Compound, Symmetry, System, Theory, Remark, Result
CaRuNiGa2, #119, -, LDA, -, density of states within about 0.2 eV of the Fermi level 0.323 states/eV per atom
BaI4, P-1, "(100) surface, 23.0 Å film", PBEsol, -, ionization potential 5.88 eV
Ru2Pt3(10-11) surface, #166, 4.7 Å thick layer, HSE06, -, work function 5.26 eV
CdZnHg2STe3, #38, -, PBEsol, -, shear modulus (Hill average) 16.17 GPa; Young's modulus (Hill average) 43.58 GPa; highest zone-centre vibration of the computed cell 232.0 cm⁻¹; energy of mixing from CdHg3STe3 and CdZn3STe3 in the Amm2 structure 2.893 meV/atom; Poisson's ratio (Hill average) 0.347; longitudinal speed of sound in a polycrystal 3.190 km/s
In4Te3S, #6, -, PBEsol, -, formation energy -0.30 eV/atom
SiGe(100) surface, #69, 13.7 Å thick hydrogen-passivated film, r2SCAN, -, ionization potential 4.52 eV
Mg3Cd3STe5, #156, "neutral Te vacancy (V_Te) (site 3 of 5), calculated in a cell of 48 atoms", RS-DDH, -, computed widest gap near the Fermi level 1.805 eV; computed gap between filled and empty levels 1.805 eV
AuAgSb, #216, -, HSEsol, -, density of states within about 0.2 eV of the Fermi level 0.300 states/eV per atom; mean Fermi velocity 10.99 10⁵ m/s
YbMnSb2, #129, "Fe-for-Mn substitution (Fe_Mn), sublattice concentration 1/8", BEEF-vdW, "doubtful: the pseudopotential, basis or grid may have caused an error; 4f moments left out", net spin moment of the cell 1.45 μB; largest spin moment on one atom 3.584 μB
CsFe2P2, #139, -, r2SCAN, -, volume 20.4 Å³/atom
CrCuAl2, #123, -, MS-B86bl, -, density of states within about 0.4 eV of the Fermi level 0.487 states/eV per atom; spin polarisation near the Fermi level 11.75 %; largest spin moment on one atom 2.391 μB
Ti2WP2, #127, -, WC, -, density of states within about 0.4 eV of the Fermi level 0.595 states/eV per atom
Ta2NbW2Mo4(100) surface, #12, 12.8 Å thick layer, PBEsol, -, work function 4.31 eV
Ca2Au2Al, -, "(100)-oriented slab, ~15 Å thick, indexed on the ordered crystal's axes", HSE06, -, density of states within about 0.2 eV of the Fermi level 0.407 states/eV per atom
Ba2In2O5, C2/c, "Ge substituting for In, 1 in 8", WC, doubtful: it includes the strain energy of another functional's geometry, substitution energy -0.12 eV
HfZrVS6, Cm, "sheet, 1 layer", rVV10, -, formation energy -1.31 eV/atom